DFT results

Calculations on single Pt adatom on a free-standing pristine InSe monolayer (at the transition state for passing through) with r2SCAN+rVV10 yield a distortion energy of the sheet of 1.15 eV.
Calculations on one Ni atom on free-standing monolayer 1T-PtS2 with one S vacancy in the upper face (at the transition state for passing through) with r2SCAN+rVV10 yield a distortion energy of the sheet of 3.80 eV.